{"formula": "CN7Ti8", "sg": "Cmmm", "case": "under biaxial strain of +3% in the (001) plane", "xc": "PBEsol", "density of states within about 0.4 eV of the Fermi energy [states/eV per atom]": 0.418}
{"formula": "Mo3S5Se3Ta", "sg": "Pm", "case": "-1.5% axial strain in the [001] direction", "xc": "optB88-vdW", "density of states within about 0.4 eV of the Fermi energy [states/eV per atom]": 0.226, "E_strain [meV atom⁻¹]": 0.795, "applied uniaxial stress (σ > 0 for tension) [GPa]": -0.856}
{"formula": "ordered In1.5Ga1.5N2As", "sg": "P3m1", "case": "under biaxial strain of -0.5% in the (10-10) plane", "xc": "PBE", "density of states within about 0.4 eV of the Fermi energy [states/eV per atom]": 0.077, "E_strain [meV atom⁻¹]": 0.547, "mean biaxial stress (tension positive) [GPa]": -0.887}
{"formula": "GeSi7Sn4", "sg": "Cm", "case": "-1% axial strain in the [010] direction", "xc": "r2SCAN", "density of states within about 0.4 eV of the Fermi energy [states/eV per atom]": 0.118, "E_strain [meV atom⁻¹]": 0.873, "applied uniaxial stress (σ > 0 for tension) [GPa]": -0.988}
{"formula": "tungsten trisulphide", "sg": "P6/mmm", "xc": "r2SCAN", "density of states within about 0.4 eV of the Fermi energy [states/eV per atom]": 0.483}
{"formula": "lanthanum manganese iridium germanide La2Mn3Ir3Ge4", "sg": "P2/m", "case": "under biaxial strain of -0.75% in the (001) plane", "xc": "PBEsol", "density of states within about 0.4 eV of the Fermi energy [states/eV per atom]": 0.635, "spin polarization near EF [%]": -45.89, "largest local spin magnetic moment μ_spin [μ_B]": 2.436, "mean biaxial stress (tension positive) [GPa]": -2.115}
{"formula": "TaSi5C3Ge3", "sg": "P3m1", "xc": "rSCAN", "density of states within about 0.4 eV of the Fermi energy [states/eV per atom]": 0.297}
{"formula": "lithium manganese oxide LiMn2O3", "sg": "C2/c", "case": "under biaxial strain of +3% in the (100) plane", "xc": "PW91", "remark": "not the ground state", "density of states within about 0.4 eV of the Fermi energy [states/eV per atom]": 0.347, "spin polarization near EF [%]": 37.00, "largest local spin magnetic moment μ_spin [μ_B]": 4.125}
{"formula": "CN2NbTi2", "sg": "Amm2", "case": "+1% biaxial strain parallel to (100), zero out-of-plane strain", "xc": "PBEsol", "density of states within about 0.4 eV of the Fermi energy [states/eV per atom]": 0.380, "E_strain [meV atom⁻¹]": 4.519, "mean biaxial stress (tension positive) [GPa]": 7.431}
{"formula": "ordered Ta0.25Nb0.75SSe", "sg": "P3m1", "xc": "PBE", "remark": "doubtful", "density of states within about 0.4 eV of the Fermi energy [states/eV per atom]": 0.687}
{"formula": "titanium chromium molybdenum nitride Ti3CrMo2N6", "sg": "P-6", "case": "under biaxial strain of -0.75% in the (0001) plane", "xc": "PBEsol", "density of states within about 0.4 eV of the Fermi energy [states/eV per atom]": 0.300, "spin polarization near EF [%]": 15.44, "largest local spin magnetic moment μ_spin [μ_B]": 0.373, "E_strain [meV atom⁻¹]": 2.359, "mean biaxial stress (tension positive) [GPa]": -4.822}
{"formula": "CrTiCAs", "sg": "R3m", "xc": "revPBE", "density of states within about 0.4 eV of the Fermi energy [states/eV per atom]": 0.764}
{"formula": "intermetallic La7Ni3", "sg": "P63mc", "case": "+2% biaxial strain parallel to (10-10), zero out-of-plane strain", "xc": "WC", "density of states within about 0.4 eV of the Fermi energy [states/eV per atom]": 1.212}
{"formula": "TaWS2Se2", "sg": "P3m1", "case": "+1.5% biaxial strain in the (0001) plane, other dimensions held", "xc": "r2SCAN+rVV10", "density of states within about 0.4 eV of the Fermi energy [states/eV per atom]": 0.325}
{"formula": "tantalum tungsten sulfide TaW3S8", "sg": "Pmm2", "case": "under biaxial strain of +2% in the (010) plane", "xc": "r2SCAN+D3(BJ)", "density of states within about 0.4 eV of the Fermi energy [states/eV per atom]": 0.193, "E_strain [meV atom⁻¹]": 12.81, "mean biaxial stress (tension positive) [GPa]": 5.594}
{"formula": "C4Si2Ta3Ti3", "sg": "P3m1", "case": "+1.6% biaxial strain parallel to (0001), zero out-of-plane strain", "xc": "PBE", "density of states within about 0.4 eV of the Fermi energy [states/eV per atom]": 0.389, "E_strain [meV atom⁻¹]": 9.232, "mean biaxial stress (tension positive) [GPa]": 7.098}